Crystal  Symmetry  System  Method  Remark  Result
RhAsTe  P21/c  -  PBEsol  -  volume per atom 20 Å^3/atom
Mg2Ta2O7  P-1  -  PBEsol  -  volume per atom 13 Å^3/atom
NbW3CoNi3Ge4  Pm  -  LDA  -  DOS within ~0.4 eV of E_F 0.560 states/eV per atom
Sr2Sn2Bi  -  (110) film, about 9 Å thick (on the ordered crystal's own axes)  r2SCAN  -  computed energy gap 0.0 eV
Fe6Pt5Ni  Immm  (0 0 1) face, 16.9 Å film  PBEsol  -  work function φ 5.1 eV
ordered Cs0.5Rb1.5CdSn  Pm  -  PBEsol  -  Hill-averaged shear modulus G_H 6.44 GPa; E_VRH 16.61 GPa; Poisson's ratio ν_H in the Hill approximation 0.289
Ta7Mo  -  (100) film, about 9 Å thick ({110} on the underlying cubic axes)  HSE06  -  DOS within ~0.2 eV of E_F 0.776 states/eV per atom
La3GdCd12  P-6m2  -  HSE06  -  computed energy gap 0.0 eV
Ti2ZnAl3  Cmmm  -  HSE12s  -  computed energy gap 0.0 eV
Cu2GeS3  Imm2  Si on the S site (next to 2 Cu and 2 Ge), 1 in 15  r2SCAN  -  DOS within ~0.4 eV of E_F 0.240 states/eV per atom
Cd2GeTe4  I-42m  -  r2SCAN  -  m_e* 0.75 mₑ
Ti2IrRh  Cmcm  (001) surface, 4.3 Å film  HSE06  doubtful: it includes the strain energy of another functional's geometry  surface energy per unit area 2.3 J/m^2